Calculated properties

With r2SCAN meta-GGA, we obtain for Pd on Ge's site at the 30° Shockley partial in Ge (germanium) (space group No. 227) (Burgers vector 1/6⟨112⟩, line along ⟨110⟩, glide plane (111), core structure: glide set, with its core atoms paired along the line, one defect per 16.1 Å of line) a nearest-neighbour distance of Pd in the bulk, charge state 0 of 2.40 Å, a Löwdin charge of Pd in the bulk, charge state 0 of 0.40 e and a V_rel in bulk (charge state 0) of -1.5 Å3.